Simulation summary

With scalar-relativistic Hartree-Fock, we obtain for a single gas-phase pair of neutral Ar and K atoms (lowest-lying state found, classical elastic scattering, repulsive part of the interaction, vs. relative kinetic energy) (remark: not checked against measurements) a diffusion cross section at 100 eV of 3.95 Å², a diffusion cross section at 300 eV of 2.11 Å², a diffusion cross section at 1000 eV of 0.925 Å² and a diffusion cross section at 3000 eV of 0.396 Å². Calculations on an isolated pair of neutral C and Co atoms (lowest electronic state found, classical scattering by the repulsive part of the potential, by centre-of-mass energy) with scalar-relativistic ωB97M-V (remark: not checked against measurements) yield a diffusion cross section at 100 eV of 1.75 Å², a diffusion cross section at 300 eV of 1.05 Å², a diffusion cross section at 1000 eV of 0.498 Å² and a diffusion cross section at 3000 eV of 0.204 Å². With scalar-relativistic ωB97M-V, we obtain for a single gas-phase pair of neutral N atoms (lowest-lying state found, classical elastic scattering, repulsive part of the interaction, vs. relative kinetic energy) (remark: not checked against measurements) a diffusion cross section at 100 eV of 1.10 Å², a diffusion cross section at 300 eV of 0.629 Å², a diffusion cross section at 1000 eV of 0.235 Å² and a diffusion cross section at 3000 eV of 0.0776 Å². Calculations on a single gas-phase pair of neutral Ne and La atoms (lowest-lying state found, classical elastic scattering, repulsive part of the interaction, vs. relative kinetic energy) with scalar-relativistic Hartree-Fock (remark: not checked against measurements) yield a diffusion cross section at 100 eV of 3.57 Å², a diffusion cross section at 300 eV of 2.12 Å², a diffusion cross section at 1000 eV of 1.07 Å² and a diffusion cross section at 3000 eV of 0.500 Å². With scalar-relativistic PBE0, we obtain for an isolated pair of neutral He and Ir atoms (lowest electronic state found, classical scattering by the repulsive part of the potential, by centre-of-mass energy) (remark: not checked against measurements) a diffusion cross section at 100 eV of 1.67 Å², a diffusion cross section at 300 eV of 0.906 Å², a diffusion cross section at 1000 eV of 0.398 Å² and a diffusion cross section at 3000 eV of 0.160 Å². With scalar-relativistic PBE0, we obtain for a single gas-phase pair of neutral Ga and Tc atoms (lowest-lying state found, classical elastic scattering, repulsive part of the interaction, vs. relative kinetic energy) (remark: not checked against measurements) a diffusion cross section at 100 eV of 4.24 Å², a diffusion cross section at 300 eV of 2.64 Å², a diffusion cross section at 1000 eV of 1.44 Å² and a diffusion cross section at 3000 eV of 0.784 Å². With scalar-relativistic r2SCAN, we obtain for an isolated pair of neutral Ti and Tl atoms (lowest electronic state found, classical scattering by the repulsive part of the potential, by centre-of-mass energy) (remark: not checked against measurements) a diffusion cross section at 100 eV of 4.80 Å², a diffusion cross section at 300 eV of 2.94 Å², a diffusion cross section at 1000 eV of 1.61 Å² and a diffusion cross section at 3000 eV of 0.861 Å². With scalar-relativistic MP2, we obtain for an isolated pair of neutral Cl and V atoms (lowest electronic state found, classical scattering by the repulsive part of the potential, by centre-of-mass energy) (remark: not checked against measurements; less sure, as one determinant describes the pair poorly) a diffusion cross section at 100 eV of 3.16 Å², a diffusion cross section at 300 eV of 1.88 Å², a diffusion cross section at 1000 eV of 0.918 Å² and a diffusion cross section at 3000 eV of 0.414 Å². Calculations on a single gas-phase pair of neutral H and Li atoms (lowest-lying state found, classical elastic scattering, repulsive part of the interaction, vs. relative kinetic energy) with scalar-relativistic MP2 (remark: not checked against measurements; less sure, as one determinant describes the pair poorly) yield a diffusion cross section at 100 eV of 0.216 Å² and a diffusion cross section at 300 eV of 0.0571 Å². Calculations on a single gas-phase pair of neutral N and Au atoms (lowest-lying state found, classical elastic scattering, repulsive part of the interaction, vs. relative kinetic energy) with scalar-relativistic CCSD(T) (remark: not checked against measurements) yield a diffusion cross section at 100 eV of 2.84 Å², a diffusion cross section at 300 eV of 1.74 Å², a diffusion cross section at 1000 eV of 0.911 Å² and a diffusion cross section at 3000 eV of 0.434 Å². Calculations on a single gas-phase pair of neutral Na and Sn atoms (lowest-lying state found, classical elastic scattering, repulsive part of the interaction, vs. relative kinetic energy) with scalar-relativistic MP2 (remark: not checked against measurements) yield a diffusion cross section at 100 eV of 3.61 Å², a diffusion cross section at 300 eV of 2.18 Å², a diffusion cross section at 1000 eV of 1.06 Å² and a diffusion cross section at 3000 eV of 0.502 Å². With scalar-relativistic CCSD(T), we obtain for a single gas-phase pair of neutral He and B atoms (lowest-lying state found, classical elastic scattering, repulsive part of the interaction, vs. relative kinetic energy) (remark: not checked against measurements) a diffusion cross section at 100 eV of 0.572 Å², a diffusion cross section at 300 eV of 0.222 Å² and a diffusion cross section at 1000 eV of 0.0549 Å². Calculations on a single gas-phase pair of neutral H and K atoms (lowest-lying state found, classical elastic scattering, repulsive part of the interaction, vs. relative kinetic energy) with scalar-relativistic PBE0 (remark: not checked against measurements) yield a diffusion cross section at 100 eV of 0.833 Å², a diffusion cross section at 300 eV of 0.344 Å², a diffusion cross section at 1000 eV of 0.0967 Å² and a diffusion cross section at 3000 eV of 0.0251 Å². With scalar-relativistic LDA, we obtain for a single gas-phase pair of neutral S and Co atoms (lowest-lying state found, classical elastic scattering, repulsive part of the interaction, vs. relative kinetic energy) (remark: not checked against measurements) a diffusion cross section at 100 eV of 2.79 Å², a diffusion cross section at 300 eV of 1.74 Å², a diffusion cross section at 1000 eV of 0.904 Å² and a diffusion cross section at 3000 eV of 0.425 Å². With scalar-relativistic MP2, we obtain for a single gas-phase pair of neutral He and As atoms (lowest-lying state found, classical elastic scattering, repulsive part of the interaction, vs. relative kinetic energy) (remark: not checked against measurements) a diffusion cross section at 100 eV of 1.37 Å², a diffusion cross section at 300 eV of 0.659 Å², a diffusion cross section at 1000 eV of 0.246 Å² and a diffusion cross section at 3000 eV of 0.0892 Å². Calculations on a single gas-phase pair of neutral As and Os atoms (lowest-lying state found, classical elastic scattering, repulsive part of the interaction, vs. relative kinetic energy) with scalar-relativistic LDA (remark: not checked against measurements) yield a diffusion cross section at 100 eV of 4.60 Å², a diffusion cross section at 300 eV of 3.02 Å², a diffusion cross section at 1000 eV of 1.72 Å² and a diffusion cross section at 3000 eV of 0.965 Å². Calculations on an isolated pair of neutral In and W atoms (lowest electronic state found, classical scattering by the repulsive part of the potential, by centre-of-mass energy) with scalar-relativistic PBE0 (remark: not checked against measurements) yield a diffusion cross section at 100 eV of 5.51 Å², a diffusion cross section at 300 eV of 3.53 Å², a diffusion cross section at 1000 eV of 2.04 Å² and a diffusion cross section at 3000 eV of 1.15 Å². Calculations on an isolated pair of neutral Kr and Cd atoms (lowest electronic state found, classical scattering by the repulsive part of the potential, by centre-of-mass energy) with scalar-relativistic r2SCAN (remark: not checked against measurements) yield a diffusion cross section at 100 eV of 4.93 Å², a diffusion cross section at 300 eV of 3.10 Å², a diffusion cross section at 1000 eV of 1.74 Å² and a diffusion cross section at 3000 eV of 0.907 Å². Calculations on a single gas-phase pair of neutral Cu and Bi atoms (lowest-lying state found, classical elastic scattering, repulsive part of the interaction, vs. relative kinetic energy) with scalar-relativistic PBE0 (remark: not checked against measurements) yield a diffusion cross section at 100 eV of 4.75 Å², a diffusion cross section at 300 eV of 3.09 Å², a diffusion cross section at 1000 eV of 1.74 Å² and a diffusion cross section at 3000 eV of 0.966 Å². Calculations on a single gas-phase pair of neutral Lu and Os atoms (lowest-lying state found, classical elastic scattering, repulsive part of the interaction, vs. relative kinetic energy) with scalar-relativistic ωB97M-V (remark: not checked against measurements) yield a diffusion cross section at 100 eV of 4.95 Å², a diffusion cross section at 300 eV of 3.41 Å², a diffusion cross section at 1000 eV of 2.10 Å² and a diffusion cross section at 3000 eV of 1.25 Å². With scalar-relativistic PBE0, we obtain for an isolated pair of neutral W and Os atoms (lowest electronic state found, classical scattering by the repulsive part of the potential, by centre-of-mass energy) (remark: not checked against measurements) a diffusion cross section at 100 eV of 5.02 Å², a diffusion cross section at 300 eV of 3.49 Å², a diffusion cross section at 1000 eV of 2.15 Å² and a diffusion cross section at 3000 eV of 1.28 Å². With scalar-relativistic ωB97M-V, we obtain for an isolated pair of neutral Br and Tl atoms (lowest electronic state found, classical scattering by the repulsive part of the potential, by centre-of-mass energy) (remark: not checked against measurements) a diffusion cross section at 100 eV of 5.22 Å², a diffusion cross section at 300 eV of 3.37 Å², a diffusion cross section at 1000 eV of 1.93 Å² and a diffusion cross section at 3000 eV of 1.05 Å². With scalar-relativistic MP2, we obtain for a single gas-phase pair of neutral Fe and Zr atoms (lowest-lying state found, classical elastic scattering, repulsive part of the interaction, vs. relative kinetic energy) (remark: not checked against measurements; less sure, as one determinant describes the pair poorly; far from CCSD(T), as second order isn't enough) a diffusion cross section at 100 eV of 3.45 Å², a diffusion cross section at 300 eV of 2.31 Å², a diffusion cross section at 1000 eV of 1.34 Å² and a diffusion cross section at 3000 eV of 0.699 Å². With scalar-relativistic LDA, we obtain for a single gas-phase pair of neutral Mn and W atoms (lowest-lying state found, classical elastic scattering, repulsive part of the interaction, vs. relative kinetic energy) (remark: not checked against measurements) a diffusion cross section at 100 eV of 3.75 Å², a diffusion cross section at 300 eV of 2.54 Å², a diffusion cross section at 1000 eV of 1.51 Å² and a diffusion cross section at 3000 eV of 0.838 Å². With scalar-relativistic CCSD(T), we obtain for a single gas-phase pair of neutral B and Cr atoms (lowest-lying state found, classical elastic scattering, repulsive part of the interaction, vs. relative kinetic energy) (remark: not checked against measurements) a diffusion cross section at 100 eV of 1.78 Å², a diffusion cross section at 300 eV of 1.00 Å², a diffusion cross section at 1000 eV of 0.426 Å² and a diffusion cross section at 3000 eV of 0.169 Å². With scalar-relativistic LDA, we obtain for a single gas-phase pair of neutral Sc and In atoms (lowest-lying state found, classical elastic scattering, repulsive part of the interaction, vs. relative kinetic energy) (remark: not checked against measurements) a diffusion cross section at 100 eV of 4.45 Å², a diffusion cross section at 300 eV of 2.64 Å², a diffusion cross section at 1000 eV of 1.40 Å² and a diffusion cross section at 3000 eV of 0.711 Å². With scalar-relativistic CCSD(T), we obtain for an isolated pair of neutral Pd and Tl atoms (lowest electronic state found, classical scattering by the repulsive part of the potential, by centre-of-mass energy) (remark: not checked against measurements) a diffusion cross section at 100 eV of 5.74 Å² and a diffusion cross section at 300 eV of 3.75 Å². Calculations on a single gas-phase pair of neutral Kr and Ru atoms (lowest-lying state found, classical elastic scattering, repulsive part of the interaction, vs. relative kinetic energy) with scalar-relativistic Hartree-Fock (remark: not checked against measurements) yield a diffusion cross section at 100 eV of 4.81 Å², a diffusion cross section at 300 eV of 3.03 Å², a diffusion cross section at 1000 eV of 1.65 Å² and a diffusion cross section at 3000 eV of 0.858 Å². With scalar-relativistic Hartree-Fock, we obtain for a single gas-phase pair of neutral Ne atoms (lowest-lying state found, classical elastic scattering, repulsive part of the interaction, vs. relative kinetic energy) (remark: the same calculation in r2SCAN missed its lab check on noble gases' repulsion below 80 eV) a diffusion cross section at 100 eV of 2.05 Å², a diffusion cross section at 300 eV of 0.954 Å², a diffusion cross section at 1000 eV of 0.412 Å² and a diffusion cross section at 3000 eV of 0.158 Å². Calculations on an isolated pair of neutral Sc and Ga atoms (lowest electronic state found, classical scattering by the repulsive part of the potential, by centre-of-mass energy) with scalar-relativistic CCSD(T) (remark: not checked against measurements) yield a diffusion cross section at 100 eV of 3.67 Å², a diffusion cross section at 300 eV of 2.13 Å², a diffusion cross section at 1000 eV of 1.07 Å² and a diffusion cross section at 3000 eV of 0.545 Å². With scalar-relativistic CCSD(T), we obtain for an isolated pair of neutral Mn and I atoms (lowest electronic state found, classical scattering by the repulsive part of the potential, by centre-of-mass energy) (remark: not checked against measurements; less sure, as one determinant describes the pair poorly) a diffusion cross section at 100 eV of 4.67 Å², a diffusion cross section at 300 eV of 2.89 Å² and a diffusion cross section at 1000 eV of 1.51 Å². Calculations on a single gas-phase pair of neutral Ge and Rh atoms (lowest-lying state found, classical elastic scattering, repulsive part of the interaction, vs. relative kinetic energy) with scalar-relativistic r2SCAN (remark: not checked against measurements) yield a diffusion cross section at 100 eV of 4.30 Å², a diffusion cross section at 300 eV of 2.78 Å², a diffusion cross section at 1000 eV of 1.51 Å² and a diffusion cross section at 3000 eV of 0.810 Å².